DFT results

According to r2SCAN, an O atom (bonded to 1 In, 2 Ga and 1 Zn; 3.43 Å from the defect) at an O vacancy holding one H (charge -1; as H on metal; the missing O was bonded to 1 In, 1 Ga and 2 Zn; nearest metals Zn at 1.6 Å, Zn at 1.9 Å, Ga at 2.2 Å, In at 2.6 Å and Ga at 3.0 Å) in a-InGaZnO4 cooled at a rate of 3 × 10¹² K/s (remark: such values missed their lab check; a learned potential made the glass; metals trap two of the electrons, and in HSE06 such forms are almost never as stable as charge +1; the sign means little, as η is near 1) has a ¹⁷O quadrupole coupling constant (C_Q) of 2.53 MHz and a η_Q of 0.99.